1. SrLaAgAl (space group F-43m): DFT (PBEsol) (remark: without LO-TO splitting) highest optical phonon frequency at Γ 192 cm⁻¹